DFT results

Ca8Nb7O19(AsO7)(O2)3 (P1)
functional: r2SCAN
volume: 13.9 Å³ per atom

Ba4Ge2Te5Se3 (P1)
functional: r2SCAN+rVV10
volume: 34.8 Å³ per atom

Mn2CoSn (Imm2)
functional: r2SCAN
volume: 15.1 Å³ per atom

LaBi7Si8O28 (C2)
functional: r2SCANh
volume: 13.9 Å³ per atom